{"formula": "gas-phase oxidative addition Ir(MeC(NMe)2)(CO) + CH3CH2I → Ir(MeC(NMe)2)(C2H5)I(CO)", "case": "Me-amd: N,N'-dimethylacetamidinate", "xc": "ωB97X-D3(BJ)", "C···I separation in the product after cleavage of this bond [Å]": 3.54, "MBO of the broken C–I bond in the product": 0.03, "Ir–C internuclear separation for the product's new bond [Å]": 2.06, "BO_Mayer(Ir–C) of the new bond in the product": 1.00, "Ir–I internuclear separation for the product's new bond [Å]": 2.60, "BO_Mayer(Ir–I) of the new bond in the product": 0.84}
{"formula": "transition state of the gas-phase oxidative addition Rh(hfac)(CO) + CH3CH2I → Rh(C2H5)(hfac)I(CO)", "case": "singlet path; hfac: hexafluoroacetylacetonate", "xc": "ωB97X-D3(BJ)", "breaking C–I bond length [Å]": 2.43, "Mayer bond order for the C-I bond being cleaved": 0.63, "Rh-C distance (forming bond) [Å]": 2.44, "MBO(Rh···C) for the bond being formed": 0.38, "Rh-I distance (forming bond) [Å]": 2.57, "MBO(Rh···I) for the bond being formed": 0.78}